First-principles data

Within HSE06 with 20% exact exchange, O4 Rh1 V1 [Cmcm] (share: 20) is found to have a band gap by HSE06 with 20% exact exchange of 1.76 eV.